Simulation summary

| Crystal | Case | Theory | Remark | BE(C 1s) relative to E$_{vac}$ of the surface prior to adsorption (single-line experimental calibration) [eV] |
|---|---|---|---|---|
| surface of dried amorphous SiO$_2$, with exposed Si atoms under strain and 1.4 free OH per square nanometre | C atom (in CH3; bonded to 3 H, and to Si of the surface) of reacted AlMe3 (split into C2H6Al (on O) and CH3 (on Si)), coverage 0.69 per nm² | PBEsol ΔSCF on r2SCAN+rVV10 geometries | its lab check passed, but had no case like this; one small patch, and a learned potential made the glass; the surface is metastable, as it has a lower form; other products may be lower | 290.46 |